| compound | space group | theory | result |
|---|---|---|---|
| Zn3Al6SiP4Se8 | P2 | r2SCAN | volume 22.5 Å³/atom |
| PaCo2Sn | Fm-3m | r2SCAN | net magnetic moment 0.71 μB/atom |